RbCdCl3 [P63/mmc], -0.75% biaxial strain in the (10-10) plane; HSE06; calculated Eg^dir: 4.918 eV; strain energy per atom: 0.339 meV/atom; average of the two in-plane principal stresses (tension taken as positive): -0.249 GPa
hexagonal PtRhZr [P6₃/mmc, no. 194]; HSE06; calculated band-gap energy: 0.00 eV
trigonal MgO₃Zn₂ [P3m1, no. 156], +3% isotropic strain within the (0001) plane; r2SCAN; unit-cell parameter a: 3.324 angstrom; c: 7.696 angstrom; mass per unit volume: 4.579 g cm⁻³; average distance from each atom to its closest neighbor: 1.985 angstrom; min. O–1NN distance: 1.980 angstrom; d_max from O to its first coordination shell: 2.011 angstrom
Y2CSe [P63/mmc]; HSE12s; V/N: 20.2 Å³/atom
trigonal F₆LiPtRb [P312, no. 149]; r2SCAN (remark: without LO-TO splitting); highest optical phonon frequency at Γ: 592 cm^-1
tetragonal Mo₂NbSi₈W [P4/mmm, no. 123]; r2SCAN; room-temperature resistivity: 22.8 micro-ohm cm
hexagonal AuNiP₂Sr₂ [P6̄m2, no. 187]; PET-OMat-S (machine-learned potential); frequency of the lowest Γ-point optical mode (negative values denote imaginary frequencies): 59.73 cm^-1
rhombohedral CdGa₄P₄Se [R3m, no. 160], shear strain of +3.6% between the [11̄00] and [112̄0] directions; r2SCAN; strain energy per atom: 4.399 meV/atom; shearing stress (τ): 1.808 GPa
rhombohedral As₃In₅NSb [R3m, no. 160]; r2SCAN; V/N: 27.0 Å³/atom
Sb4Se4TeS [P2/m], -1.5% biaxial strain in the (001) plane, other dimensions held; HSE06+D3(BJ) (remark: doubtful: the gap is so narrow that the bands may be crossed or inverted); calculated band-gap energy: 0.07 eV
Ba2Sb [Fm-3m]; rev-vdW-DF2; formation energy: -0.88 eV atom⁻¹
monoclinic Ca₂S₃SeZn₂ [Pm, no. 6]; WC; hole conductivity effective mass (directional harmonic mean): 0.532 m₀
trigonal Pt₂S₃Se₃Ti [P3m1, no. 156], -4.5% isotropic strain within the (0001) plane; r²SCAN+D3(BJ); εzz (z normal to the (0001) plane): 5.845 %
orthorhombic Hf₄ScTi [Amm2, no. 38], +2.4% isotropic strain within the (100) plane; HSE06; V/N: 22.7 Å³/atom
hexagonal Fr₃SeTe [P6̄, no. 174]; PBEsol; bulk modulus B0: 13 GPa
cubic InMg₃N [Pm3̄m, no. 221]; r2SCAN; formation energy: -0.45 eV atom⁻¹
tetragonal Ag₂CuRh [P4mm, no. 99]; optB88-vdW; magnetization M: 0.00 μB/atom
tetragonal Ba₅In [P4/mmm, no. 123]; r2SCAN; unit-cell parameter a: 4.355 angstrom; c: 18.13 angstrom; mass per unit volume: 3.871 g cm⁻³; average distance from each atom to its closest neighbor: 4.000 angstrom; average nearest-neighbor distance around In (CN = 8): 3.644 angstrom
monoclinic In₂O₇Ti₂ [C2/m, no. 12], -1% isotropic strain within the (001) plane; HSE06; frequency of the lowest Γ-point optical mode (negative values denote imaginary frequencies): 108.7 cm^-1
monoclinic CaTe₄Zn₃ [Pm, no. 6]; r²SCAN+D3(BJ)-ATM; V/N: 31.7 Å³/atom
CoCuSn2 [P-3m1]; r2SCAN; V/N: 17.6 Å³/atom
FeCdSn2SbAs3 [Cm]; HSEsol (remark: not the ground state); calculated band-gap energy: 0.00 eV
Cs6Au4BrCl [I4/mmm]; BEEF-vdW; formation energy: -1.01 eV atom⁻¹
orthorhombic Al₃AsBP₃ [Pmm2, no. 25]; HSE06; calculated Eg^dir: 1.576 eV
hexagonal AgTeTl [P6̄m2, no. 187]; MACE-MPA-0 (machine-learned potential); bulk modulus B0: 28 GPa
cubic MoTiV₂ [F4̄3m, no. 216]; HSE06; formation energy: 0.06 eV atom⁻¹
orthorhombic AgGaSSe [I2₁2₁2₁, no. 24]; r2SCAN (remark: doubtful); lattice thermal conductivity at 300 K, averaged over x, y and z: 0.760 W/(m·K); orientation-averaged phonon thermal conductivity at 300 K for isotopically pure material: 0.764 W/(m·K)
tetragonal CdPb₄S₃Se₂ [I4mm, no. 107], +2.25% isotropic strain within the (110) plane; HSE06; εzz (z normal to the (110) plane): -0.390 %
orthorhombic CuI₅NaRb₃ [Imm2, no. 44]; AK13; calculated band-gap energy: 2.67 eV
TlGeGaF6 [P3]; r2SCAN; frequency of the lowest Γ-point optical mode (negative values denote imaginary frequencies): 21.29 cm^-1; mean electronic dielectric constant ε∞: 2.588; orientationally averaged refractive index in the long-wavelength limit: 1.609; double refraction (ne − no): -0.049
tetragonal LaSi₄Ti₂ [I4/mmm, no. 139], lattice fixed to that of LaTi₂Ga₄; PBEsol; phonon-limited basal-plane resistivity at 300 K: 73.03 micro-ohm cm; c-axis resistivity due to electron-phonon scattering at 300 K: 53.75 micro-ohm cm; electron-phonon coupling constant λ: 0.772; electron mean free path at 300 K: 3.258 nm
GaAlBiSb [Cc], +4.5% shear strain between [001] and [010]; HSE06; calculated Eg^dir: 0.284 eV